DFT-r2SCAN predicts that Ir (Fm-3m) (in biaxial tension in (100), equal strains in the plane, free along its normal) (remark: past the first instability in r2SCAN) has a mean in-plane Cauchy stress at a biaxial strain of 14% of 27.0 GPa. DFT-PBEsol predicts that Cu (Fm-3m) (in biaxial tension in (111), equal strains in the plane, free along its normal) (remark: past the first instability in r2SCAN) has a mean in-plane Cauchy stress at a biaxial strain of 12% of 16.5 GPa, a mean in-plane Cauchy stress at a biaxial strain of 14% of 16.6 GPa, a mean in-plane Cauchy stress at a biaxial strain of 16% of 16.4 GPa and a mean in-plane Cauchy stress at a biaxial strain of 18% of 15.8 GPa. DFT-PBEsol predicts that Ru (P6<sub>3</sub>/mmc, #194) (isotropic in-plane tensile strain, (10-10) orientation, out-of-plane lattice spacing optimized) has a mean in-plane Cauchy stress at a biaxial strain of 0.8% of 5.63 GPa, a mean in-plane Cauchy stress at a biaxial strain of 2% of 13.3 GPa and a mean in-plane Cauchy stress at a biaxial strain of 4% of 24.1 GPa. DFT-r2SCAN predicts that TaN (P-6m2, #187) (WC-type phase, biaxial tension in (10-10), ε<sub>xx</sub> = ε<sub>yy</sub>, σ<sub>zz</sub> = 0, z normal to the plane) has a mean in-plane Cauchy stress at a biaxial strain of 12% of 56.3 GPa, a mean in-plane Cauchy stress at a biaxial strain of 14% of 58.2 GPa, a mean in-plane Cauchy stress at a biaxial strain of 16% of 58.2 GPa, a mean in-plane Cauchy stress at a biaxial strain of 17% of 58.0 GPa and a mean in-plane Cauchy stress at a biaxial strain of 18% of 52.9 GPa.